DFT results

## Sc<sub>3</sub>Co<sub>2</sub>Pd in P4/mmm, no. 123, (110) surface plane, slab thickness = 4.4 Å
r²SCAN+rVV10 results
surface energy γ: 1.9 J m⁻²

## Cu<sub>3</sub>GeO<sub>4</sub>, (010)-oriented film, around 11 Å in thickness, indices relative to the ordered structure's axes, outermost O exchanged for S
r²SCAN results
magnetization M: 0.1 μ_B/atom

## Ga4AlAs2Sb3 in Cm, neutral Ga-on-Sb antisite (site 2 of 3), 30-atom cell, from the pure elements
r²SCAN results
energy of formation: 1.5 eV

## Ti<sub>3</sub>Zn<sub>2</sub>Ga in Cmmm, no. 65
MACE-MPA-0 (machine-learned potential) results
average volume per atom: 16 Å3/atom

## LaLu5IrTe2 in Amm2
PBEsol results
average volume per atom: 25 Å3/atom

## Zr2Fe8SiGe3 in Amm2
rVV10 results
remark: doubtful: it includes the strain energy of another functional's geometry
enthalpy of mixing ΔH<sub>mix</sub> from the P42/mnm end members ZrFe<sub>4</sub>Si<sub>2</sub> and ZrFe<sub>4</sub>Ge<sub>2</sub>: 1.049 meV/atom

## neodymium monotelluride (NdTe), (001)-oriented film, thickness ~10 Å, Mn replacing the outermost Nd atoms
HSE06 results
spin polarization near the Fermi level: 1.80 %
largest atomic spin magnetic moment: 4.666 μ_B

## HfPdCu in P4/nmm, no. 129
HSE06 results
density of states within about 0.4 eV of the Fermi energy: 0.262 states/eV per atom

## BaCrO4 in I41/amd
PBEsol results
ε<sub>∞</sub> (isotropic average): 3.340
zero-frequency electronic refractive index (directional average): 1.827
double refraction (n<sub>e</sub> − n<sub>o</sub>): 0.168
measured: BaCrO4 (hashemite, Pnma): refractive index = 1.96 (at 589 nm, orthorhombic)

## Mg<sub>2</sub>HfIn in P4/mmm, no. 123, Nb at the Hf position, 1 in every 8 substituted
HSE06 results
density of states within about 0.4 eV of the Fermi energy: 0.345 states/eV per atom

## Pt3SSe3Te2 in Cm, (010) surface, 7.8 Å film
PBEsol results
WF: 5.1 eV

## silver tetraiodozincate (Ag<sub>2</sub>ZnI<sub>4</sub>) in Pmn2<sub>1</sub>, no. 31, Li at the Zn position, 1 in every 4 substituted
HSE06 results
remark: doubtful: it includes the strain energy of another functional's geometry
ΔE<sub>sub</sub>: 0.5 eV

## ScZrN in P3m1, no. 156, O at the N position, 1 in every 9 substituted
SevenNet-0 (machine-learned potential) results
remark: doubtful: it relaxed to a cell whose proportions differ from the given one's by over 8%
ΔE<sub>sub</sub>: -1.7 eV

## TiSn<sub>2</sub> in Fddd, no. 70, (010) surface plane, slab thickness = 9.7 Å
r²SCAN results
surface energy γ: 0.9 J m⁻²

## CsCaHCl<sub>2</sub> in P4/mmm, no. 123
HISS results
elastic stiffness constant C<sub>44</sub>: 15.88 GPa
Poisson's ratio (Voigt–Reuss–Hill average): 0.244
polycrystalline longitudinal sound velocity: 4.052 km/s
shear sound speed (polycrystalline): 2.358 km/s
Θ<sub>D</sub> (elastic): 258.5 K

## CaYSe<sub>2</sub> in P4/mmm, no. 123, Na at the Ca position, 1 in every 8 substituted
r²SCAN results
ΔE<sub>sub</sub>: 0.6 eV

## barium stannate (BaSnO<sub>3</sub>) in R-3, no. 148, neutral Ba vacancy defect, 40-atom host supercell
PBEsol results
net magnetic moment of the simulation cell (spin only): 2 μ_B
largest atomic spin magnetic moment: 0.108 μ_B

## Te in Pm-3m
mBEEF results
density of states within about 0.2 eV of the Fermi energy: 0.559 states/eV per atom
Fermi-surface average of v<sub>F</sub>: 15.68 10⁵ m/s

## VPtSe4 in C2/m, sheet, 2 layers
r²SCAN+D3(BJ) results
largest atomic spin magnetic moment: 1.288 μ_B

## Y<sub>6</sub>C<sub>2</sub>PS<sub>3</sub> in C2/m, no. 12, (010) surface plane, slab thickness = 11.3 Å
r²SCAN results
WF: 2.2 eV

## MgSc2In in Cmcm, neutral Sc-on-In antisite, 32-atom cell, from the pure elements
PET-OMat-S (machine-learned potential) results
energy of formation: 1.7 eV

## Sc<sub>4</sub>Al<sub>3</sub>N<sub>7</sub> in C2/m, no. 12, neutral Al vacancy defect (site 2 of 2), 42-atom host supercell
LDA results
remark: doubtful
net magnetic moment of the simulation cell (spin only): 0.184 μ_B
largest atomic spin magnetic moment: 0.031 μ_B

## La<sub>8</sub>SbAs<sub>4</sub>S<sub>3</sub> in R-3m, no. 166
MACE-MPA-0 (machine-learned potential) results
ΔH<sub>f</sub>: -1.8 eV atom⁻¹

## InGaSSe, two-dimensional structure
r²SCAN+rVV10 results
remark: doubtful
electron affinity χ: 4.3 eV

## NbOCl<sub>2</sub>Br in C2, no. 5, neutral Nb vacancy defect, 30-atom supercell, elemental reference states
GAM results
remark: doubtful: it includes the strain energy of another functional's geometry
energy of formation: 8.7 eV

## TiMo<sub>2</sub>TaSe<sub>8</sub> in Pmm2, no. 25, Sb at the Mo position (site 2 of 2), 1 in every 8 substituted
MS-PBEl results
remark: doubtful: it includes the strain energy of another functional's geometry
ΔE<sub>sub</sub>: 2.5 eV

## Mg<sub>2</sub>Pt<sub>4</sub>Pd<sub>2</sub>B in I4/mmm, no. 139
PBEsol results
frequency of the lowest Γ-point optical mode (negative values denote imaginary frequencies): 60.36 cm^-1

## Hf<sub>2</sub>Au<sub>3</sub>Cu in P4mm, no. 99
HSE06 results
calculated energy gap: 0.0 eV

## Sc<sub>3</sub>PdAl<sub>3</sub>Si<sub>2</sub> in P-62m, no. 189, (10-10) surface plane, slab thickness = 17.1 Å
r²SCAN+D3(BJ) results
density of states within about 0.2 eV of the Fermi energy: 0.351 states/eV per atom

## Pt<sub>8</sub>Sb in I4/mmm, no. 139, (100) surface plane, slab thickness = 8.4 Å
SevenNet-0 (machine-learned potential) results
surface energy γ: 1.3 J m⁻²

## KLi<sub>2</sub>As in Pmmn, no. 59, (100) surface plane, slab thickness = 8.9 Å
PET-MAD-S 1.6 (machine-learned potential) results
surface energy γ: 0.6 J m⁻²

## Y<sub>2</sub>GaSi<sub>2</sub> in P4/mbm, no. 127, neutral H interstitial, 30-atom host supercell
mBEEF results
density of states within about 0.4 eV of the Fermi energy: 0.347 states/eV per atom